DFT results

Within PBEsol, Sc$_{2}$In$_{2}$AlGaN$_{6}$ (Pm, No. 6) (remark: doubtful: it includes the strain energy of another functional's geometry) is found to have a ScInGaN$_{3}$–ScInAlN$_{3}$ mixing energy (P21/m endmembers as reference) of 2.428 meV/atom.